Simulation summary

When Ga substituting for Bi (site 2 of 2) in a sheet of ScBi2SbTe6 (1 in 4) is calculated with WC (remark: doubtful), the conduction band minimum below the vacuum level is 4.37 eV.
We ran PBE+D3(BJ) on a 2D sheet of CdI2-type SnSe2 (3L) and found that its conduction band minimum below the vacuum level is 5.28 eV. In experiments on SnSe2 (P-3m1), the electron affinity is 5.18 eV (n-type).
We ran LAK on the (11-20) surface of InGaSb2 [P3m1] (9.1 Å film) and found that its conduction band minimum below the vacuum level is 3.73 eV.
We ran WC on a 2D sheet of ScBiSb2Se2Te4 and found that its conduction band minimum below the vacuum level is 4.43 eV.
When a (0 0 1)-oriented rock-salt SrS surface (slab thickness = 14.9 Å) is calculated with DFT (PBEsol), the conduction band minimum below the vacuum level is 2.26 eV.
We ran DFT (PBEsol) on a (0 1 0)-oriented orthorhombic Cd2SnO4 surface (slab thickness = 5.0 Å) and found that its conduction band minimum below the vacuum level is 4.79 eV.
We ran DFT (PBEsol) on a (1 1 0)-oriented double perovskite Ba2ZnMoO6 surface (slab thickness = 11.6 Å) and found that its conduction band minimum below the vacuum level is 3.29 eV.
We ran PBE0@PBE on a (1 0 0)-oriented surface of hafnium zirconium oxide HfZr4O10 [I4/m, tetragonal] (slab thickness = 8.0 Å) and found that its conduction band minimum below the vacuum level is 2.45 eV.
We ran PBE+D3(BJ) on a (0 0 1)-oriented surface of strontium magnesium oxide SrMgO2 [Pnma, orthorhombic] (slab thickness = 5.4 Å) and found that its conduction band minimum below the vacuum level is 2.80 eV.
When a (001)-oriented film of tantalum nitride Ta3N5 (thickness ≈ 10 Å, Nb substituted for the outermost Ta) is calculated with DFT (PBEsol), the conduction band minimum below the vacuum level is 3.47 eV.
We ran DFT (PBEsol) on a (1 0 0)-oriented CaSc2CO2 surface [I4/mmm, tetragonal] (slab thickness = 3.9 Å) and found that its conduction band minimum below the vacuum level is 1.82 eV.
We ran DFT-LDA on a 2D sheet of Ga4TeSe3 [Cm, monoclinic] (1-layer-thick film) (remark: doubtful) and found that its conduction band minimum below the vacuum level is 4.32 eV.
We ran PBE+D3(BJ) on a (11-20)-oriented surface of magnesium indium aluminum oxide MgInAlO4 [R3m, rhombohedral] (slab thickness = 5.0 Å) and found that its conduction band minimum below the vacuum level is 3.88 eV.
We ran r²SCAN+rVV10 on a 2D sheet of Bi2Te2S [R-3m, rhombohedral] (2L) and found that its conduction band minimum below the vacuum level is 4.51 eV.
When a (11-20)-oriented surface of scandium aluminum nitride ScAlN2 [R-3m, rhombohedral] (slab thickness = 9.1 Å) is calculated with optB88-vdW, the conduction band minimum below the vacuum level is 3.11 eV.
We ran DFT (PBE) on a (1 0 0)-oriented Ga3Al2AsSb4 surface [Imm2, orthorhombic] (slab thickness = 4.3 Å) and found that its conduction band minimum below the vacuum level is 4.12 eV.